Within HSE06, ordered Hg<sub>0.25</sub>Cd<sub>0.75</sub>S<sub>0.875</sub>Se<sub>0.125</sub> (space group P3m1, trigonal) (ε<sub>biax</sub> = -1% in the (11-20) plane) is found to have a calculated smallest direct gap of 1.298 eV, an energy relative to the unstrained cell of 1.520 meV/atom and a mean in-plane stress, positive in tension of -0.791 GPa.

Al<sub>2</sub>Ti<sub>2</sub>O<sub>7</sub> (space group Fd-3m, cubic) was studied in rigid-ion Morse (force field) (remark: without LO-TO splitting), where its highest zone-center phonon frequency equals 1008 cm-1.

Within mBEEF, β-beryllia (ε<sub>biax</sub> = +2% in the (100) plane) is found to have a mean electron effective mass of 0.58 m_e.

C<sub>3</sub>H<sub>5</sub>P<sub>3</sub>O<sub>8</sub> (space group Cmc2<sub>1</sub>, orthorhombic) was studied in SevenNet-l3i5+D3(BJ) (machine-learned potential), where its volume equals 10.1 Å³/atom.